DFT results

Formula  Space group  Case  Method  Remark  Result
F adatom on the stepped Mo(321) surface  -  weakest-bound of 6 F_ads per cell (10.8 nm⁻²), lowest-energy site, the rest coadsorbed  rev-vdW-DF2  -  height of F above the clean surface's top atoms 0.43 Å; distance from F to the nearest Mo 2.12 Å; distance from F to the nearest other F of the layer 2.73 Å; Bader charge of F -0.70 e
6-cation-layer rutile (P42/mnm) GeO2(101) slab in vacuum  -  2×1 (46 Å²), 1×[O ⟶ 2 F] on each face  r²SCAN+rVV10  not checked against measurements  change from the bulk in the spacing between cation layers 1 and 2 (counted from the surface, mean of both faces) -0.1 %; change from the bulk in the spacing between cation layers 2 and 3 (counted from the surface, mean of both faces) 0.1 %; change from the bulk in the spacing between cation layers 3 and 4 (counted from the surface, mean of both faces) 0.0 %
In_Ti in the outermost plane of the mixed Si/Ti-terminated C54-TiSi2(131) surface  -  a < b < c setting  BEEF-vdW on rescaled rev-vdW-DF2 geometries  the same calculation in rev-vdW-DF2 missed its lab check on pure metals  substitution energy (In taken from gaseous InH3 minus 3/2 H2, Ti returned to solid Ti) -0.91 eV; segregation energy (from the like site 4.6 Å deep, negative if this site is favored) -2.85 eV
otherwise clean InSb(110)  -  reaction PH3(g) + Cl* → PH2* + HCl(g) (exchange with a surface group; the molecule's H atom bonds to the surface group's Cl atom, and the rest of the molecule stays on the surface) at a surface In atom, a neighbouring Sb bears H, 1.80 nm² cell  r²SCAN+rVV10  -  zero-point correction to the adsorption energy before reaction 0.07 eV; zero-point correction to the reaction energy (from the separated reactants to the separated products) -0.03 eV
HfZrO4  P-1  Co on Zr's site, an ordered alloy  DD-RSH-CAM  this method missed its lab check on levels  zero phonon line (electron capture at charge -1) 3.77 eV; relaxation energy (electron capture at charge -1) 1.27 eV; mean phonon energy (electron capture at charge -1) 73 meV; lower bound on the Huang Rhys factor (electron capture at charge -1) 17.3; classical barrier to nonradiative capture (electron capture at charge -1) 1.23 eV; emission peak if radiative (electron capture at charge -1) 2.50 eV
clean Ge(100)-p(2×2) with buckled dimers  -  C atom (bonded to H and 2 C; one of 2 alike) of intact adsorbed thiophene, areal coverage of 0.78 per square nanometer  r²SCAN ΔSCF on r²SCAN+rVV10 geometries  its lab check passed, but had no case like this; less sure, as electrons probably drifted into a level that the hole pulls down  core-level C 1s binding energy (from the vacuum level of the adsorbate-free surface, calibrated to one measured line) 288.97 eV
a-In-Zn-O (cation ratio In:Zn = 1:3)  -  O atom (bonded to 1 In and 4 Zn; 3.11 Å from the defect) at an O vacancy with one H 3.9 Å away (charge -1; as H on metal; the missing O was bonded to 1 In and 3 Zn; the metals nearest to the vacant site are Zn at 1.5 Å, Zn at 1.7 Å, Zn at 1.8 Å, Zn at 2.6 Å and Zn at 2.9 Å)  LAK on r²SCAN geometries  such values missed their lab check; a learned potential made the glass; metals trap two of the electrons, and in HSE06 such forms are almost never as stable as charge +1  quadrupole coupling C_Q of ¹⁷O 2.09 MHz
α-Al2O3  R-3c  Ga on Al's site next to La on Al's site, charge +1, spin 1/2, about C1 symmetry, nucleus: Al with 6 O at 1.85 to 1.98 Å, 1.87 Å from the atom with the most spin  DD-PBE0 on HSE06 geometries  the isotropic part lacks core polarization  isotropic ²⁷Al hyperfine coupling a -14.8 MHz; axial ²⁷Al hyperfine coupling b (A∥ = a + 2b) 0.82 MHz